| Compound | Space group | System | Method | Remark | Result |
|---|---|---|---|---|---|
| aluminium nitride | - | Zr substituting for Al (Zr_Al), charge -1, spin 1, about C3v symmetry, nucleus: N with 3 Al at 1.83 to 1.86 Å and 1 Zr at 2.14 Å, 2.14 Å from the atom with the most spin, mean of 3 alike | DD-PBE0 on HSE06 geometries | - | isotropic part of the nitrogen-14 hyperfine tensor -0.62 MHz; ¹⁴N anisotropic hyperfine constant b (A∥ = a + 2b) 1.04 MHz; ¹⁴N quadrupole coupling constant e²qQ/h -0.80 MHz; atomic spin population (Voronoi partitioning) 0.077 electrons |
| bare MgO(100) | - | surface Mg atom (bonded to 5 O, and to F of the adsorbate; 2.2 Å below the adsorbate-free surface's top heavy atom; one of 2 alike) beside reacted hexafluorobutadiene (split into C4F5 (on Mg and O) and F (on Mg)), coverage 0.71 per nm² | HSE06 ΔSCF on r2SCAN+rVV10 geometries | its lab check passed, but had no case like this; other products may be lower | Mg 2p3/2 core-level shift with respect to the substrate line 0.41 eV |
| monoclinic As2Se3 | P21/c | Be on As's site, on the 4e site with 3 Se neighbours at a mean 2.42 Å | HSE | a further charge may be stable; not checked against measurements | highest stable charge state 1 e; lower end of the stable charge-state range -1 e |
| rhombohedral InGaZnO4 (R3m) with V substituting for 11.1% of the Zn (1.4×10²¹ dopants per cm³) | - | Ga/Zn layer-ordered crystal, periodic neutral dopants, pristine r2SCAN cell, no SOC | r²SCAN | not checked against measurements | mean energy of the 2nd-lowest spin-majority V d-like level in the CB above the VB edge 4.21 eV; lower band edge of the next-to-lowest majority-spin V d level inside the conduction band, above EV 4.06 eV; top of the second-lowest majority-spin V d level in the conduction band above the valence band edge 4.38 eV; occupation of the second-lowest majority-spin V d level in the CB 0.0 %; V character of the second-lowest majority-spin V d resonance in the conduction band 72 % |
| SiO2 layer on the (110) surface of silicon | - | O atom (bonded to 2 Si at 1.60 to 1.65 Å with an angle of 159°; 2.9 Å from the defect's centre; 0.4 Å into the amorphous SiO2 from the interface) at interstitial H (charge -1; 1.1 Å into the amorphous SiO2 from the interface) in a stack | HSE06 ΔSCF | atoms' shifts narrowly missed their lab check; one small model of the interface | O 1s CLS vs. the same atom with the defect absent -0.53 eV |
| gaseous SnMe2(OH) | - | name: hydroxodimethyltin | binary-encounter-Bethe (BEB) theory on G0W0 levels//ωB97X-D3(BJ) | not checked against measurements | k_ion (Maxwellian electrons, kBT = 2 eV) 5.2e-16 m³/s; k_ion (Maxwellian electrons, kBT = 3 eV) 3.4e-15 m³/s; k_ion (Maxwellian electrons, kBT = 5 eV) 2e-14 m³/s; k_ion (Maxwellian electrons, kBT = 10 eV) 9.6e-14 m³/s |
| Ge(100)-(2×1):OH,H with one OH and one H per dimer and the OH groups aligned along one side of the row | - | reaction O-H* + TiCl4 → O-TiCl3* + HCl (first ligand exchange), surface cell area 1.28 nm² | HSE06-D3(BJ)//r2SCAN+rVV10 with a ωB97M-V cluster correction | r2SCAN+rVV10 missed its lab check on barriers | energy barrier measured from the adsorbed state 0.81 eV; ETS relative to separated reactants -0.52 eV; reverse activation energy from the adsorbed products 0.50 eV; effective energy barrier including the desorption step (largest climb from any state to any later state) 0.81 eV |
| α-aluminum(III) oxide | - | C-Y pair (C_O–Y_Al), charge +3, C1 symmetry, local vibrational mode: the 2nd highest of 2, mainly a stretch of O-C | r²SCAN | its lab check passed, but had no case like this | harmonic isotopic shift Δν relative to ¹²C on ¹³C labeling of the defect's C atom -19.6 cm⁻¹; ¹⁶O → ¹⁸O isotope shift of the harmonic frequency for an O atom 1.44 Å from the defect C atom -11.0 cm⁻¹ |
| gallium monophosphide | - | vacancy-H pair (V_P–H_i), charge -1, spin 1/2, about Cs symmetry, nucleus: Ga with 4 P at 2.35 to 2.37 Å, 3.97 Å from the atom with the most spin | r2SCAN on HSE06 geometries | the isotropic part lacks core polarization; in a test radical the isotropic part was over 25% off the all-electron value | A_iso(⁶⁹Ga) 139 MHz; anisotropic part (A∥ − a_iso)/2 of the ⁶⁹Ga hyperfine interaction 7.22 MHz |
| a-GaZnO (Ga:Zn = 5:1) | - | O atom (bonded to 2 Ga and 1 Zn at 1.81 to 1.90 Å), quenched structure 6, no defects | r2SCAN with semicore states | such values missed their lab check; a learned potential made the glass | nuclear quadrupole coupling constant C_Q of ¹⁷O 6.00 MHz |
| P42/nmc tetragonal HfO2 containing 3.12% barium and 3.12% molybdenum on the metal sites | - | relaxed lattice parameters and positions (zero stress), one Hf30BaMoO64 SQS, no configurational averaging | r2SCAN+rVV10 | - | average Bader charge of Ba 1.53 e; average Bader charge of Hf 2.73 e; average Bader charge of Mo 2.80 e; average Bader charge of O -1.35 e |
| thermal W ALD on a W(110) surface with Cp2WH2 as precursor and N2H4 as co-reactant | - | doses: 10 Pa for 2 s then 100 Pa for 10 s, with 5 s purges | a mean-field microkinetic model on r2SCAN+rVV10//rev-vdW-DF2 (worse than guessing on published processes) | this model missed its lab check; the precursor already loosens a ligand as it lands; the model has no sink for the precursor's carbon, so any that stays limits growth; saturation is unsure, as dense layers rebuild the surface; no growth of W, with solid WC favoured; that may be false, as this functional puts deposition too far uphill | net growth per cycle of tungsten at a deposition temperature of 400 °C 0.00 atoms/nm² |
| bare Cu(110) substrate | - | ordered monolayer of the phosphonic acid C18H39O3P (R-PO(OH)2 → RPO3H* + ½ H2, R = octadecyl), grafting density 3.19 molecules/nm², 2 per simulation cell | rev-vdW-DF2 | not checked against measurements; a thicker slab binds a little more weakly | average reaction energy per adsorbate (uncoated surface and gas as reference, negative = favourable) -3.16 eV; area-normalised energy of reaction between the uncoated substrate and the vapour (negative when exothermic) -10.1 eV/nm² |
| gaseous GaMe2(CH2tBu) | - | name: dimethyl(neopentyl)gallium | binary-encounter-Bethe (BEB) theory on G0W0 levels//ωB97X-D3(BJ) | not checked against measurements | k_ion (Maxwellian electrons, kBT = 2 eV) 5.5e-16 m³/s; k_ion (Maxwellian electrons, kBT = 3 eV) 4.7e-15 m³/s; k_ion (Maxwellian electrons, kBT = 5 eV) 3.2e-14 m³/s; k_ion (Maxwellian electrons, kBT = 10 eV) 1.7e-13 m³/s |
| Ga vacancy near the interface of SiO2 on the polar faces of Al0.25Ga0.75N | - | 0.8 Å into the Al0.25Ga0.75N from interface 1, the metal face, (0001), of Al0.25Ga0.75N against SiO2, at a site bonded to 3 N + 1 O | r²SCAN | one site in one model; the defect moves or rebonds away from this site; includes a wider rearrangement of the stack; not converged with the cell's size; the same calculation in HSE06 missed its lab check | disproportionation energy U_eff for 2 D^q → D^(q+1) + D^(q−1), q = +2 0.34 eV |
| gaseous La(vinyl)3 | - | name: trivinyllanthanum | ωB97M-V//ωB97X-D3(BJ) | not checked against measurements | vertical ionization energy 8.45 eV; adiabatic ionisation energy to the rearranged cation 4.70 eV; vertical electron affinity 0.17 eV; adiabatic electron affinity EA_ad 0.31 eV; vertical detachment energy of the anion 0.45 eV |